DFT results

orthorhombic Ga3Ru5 (Cmmm)
functional: GGA-PBEsol
DOS within ~0.2 eV of EF: 0.755 states/eV per atom
electron spin polarization in an energy window around EF: -9.71 %
maximum local spin moment: 1.284 μB

AgCuInTe3 (Cm)
functional: HSE
remark: doubtful: it includes the strain energy of another functional's geometry
formation enthalpy: -0.27 eV atom⁻¹

tetragonal AgCoTi6 (I4/mmm)
functional: r2SCAN+rVV10
formation enthalpy: 0.01 eV atom⁻¹

tetragonal HgSeTeZn (P-4m2)
functional: r²SCAN
remark: doubtful: the gap is so narrow that the bands may be inverted
average electron effective mass: 0.03 m0

hexagonal BaMgSi (P63/mmc)
functional: GGA-PBEsol
elastic modulus C33: 34.88 GPa
elastic modulus C44: 31.95 GPa
ν_VRH: 0.206
vL (polycrystal): 4.467 km/s
isotropic aggregate VS: 2.718 km/s
θD from elastic constants: 290.8 K

TaNb2Ni2Al7 (Cm)
functional: PET-OMat-S (machine-learned potential)
formation enthalpy: -0.30 eV atom⁻¹

tetragonal MnPd4Sc5 (P4/mmm), FM spin arrangement
functional: r²SCAN
net magnetic moment μ: 0.33 μB per atom

tetragonal Ga3Y (I4/mmm)
functional: SCAN
remark: doubtful: it includes the strain energy of another functional's geometry
formation enthalpy: -0.54 eV atom⁻¹

tetragonal CuGaIrZn (I-4m2), under biaxial strain of +2.4% in the (001) plane
functional: r²SCAN
length of lattice vector a: 3.913 Å
cell parameter along the c axis: 7.037 Å
volumetric mass density: 12.05 g/cm^3
mean nearest-neighbor separation: 2.631 Å
minimum first-shell coordination distance d_min of Zn: 2.631 Å
distance from Zn to its farthest first-shell neighbor: 2.767 Å

tetragonal IrRh4 (I4/m)
functional: HSE
DOS within ~0.2 eV of EF: 0.923 states/eV per atom

orthorhombic C4GeSi3 (Amm2), under 3 GPa
functional: r²SCAN
theoretical minimum direct band gap: 2.993 eV

PbSi5C3Ge3 (P3m1), on the lattice of SnSi5C3Ge3
functional: LDA
remark: doubtful
DOS within ~0.4 eV of EF: 0.220 states/eV per atom

Cr7Ru (I4/mmm)
functional: GGA-PBEsol
net magnetic moment μ: 0.06 μB per atom

orthorhombic BaSi2 (Pnma)
functional: GGA-PBEsol
harmonic average of the effective mass of holes over crystal directions: 0.452 m0

trigonal Cl6InMgTi (P312), lattice fixed to that of InCdTiCl6
functional: GGA-PBEsol
bulk modulus K: 17 GPa

tetragonal GeO8SiTi2 (I-4m2), lattice fixed to that of Zr2SiGeO8
functional: HSE06+BSE
binding energy of the first direct exciton: 0.570 eV
excitation energy of the lowest-lying bright excitonic state: 3.229 eV
strong-absorption edge at α = 10 × 10⁴ cm⁻¹: 3.190 eV
R at 589 nm: 18.37 %
refractive index n (λ = 589 nm): 2.500